Computed values

Within rev-vdW-DF2 with HSE06 band edges, Bi on Sn's site in alpha-SnO (P4/nmm) (with the pure elements as reservoirs) (remark: an unsure finite-size correction; not checked against measurements) is found to have a defect formation energy at mid-gap of 1.30 eV and a favoured charge state with the Fermi energy at the middle of the band gap of 1 e. C on In's site in bixbyite In2O3 (Ia-3) (on the 24d site with 6 O neighbours at a mean 2.19 Å, with the pure elements as reservoirs) was studied in HSE (remark: not checked against measurements), where its defect formation energy at mid-gap equals 1.99 eV, its favoured charge state with the Fermi energy at the middle of the band gap equals 1 e and its formation energy in the +1 charge state with the Fermi level at the valence band maximum equals 0.69 eV. A N-for-O substitution in A-type La2O3 (Wyckoff 1a site with 6 La + 6 O neighbours, mean distance 2.94 Å, chemical potentials set to the elemental phases) was studied in rev-vdW-DF2 with HSE06 band edges (remark: not checked against measurements), where its defect formation energy at mid-gap equals 4.68 eV and its favoured charge state with the Fermi energy at the middle of the band gap equals -1 e. Within r²SCAN with HSE06 band edges, a C interstitial in monoclinic ZrO2 (P21/c) (chemical potentials referenced to the elemental phases) (remark: a lower state may be missing; not checked against measurements) is found to have a defect formation energy at mid-gap of 3.75 eV and a favoured charge state with the Fermi energy at the middle of the band gap of 2 e.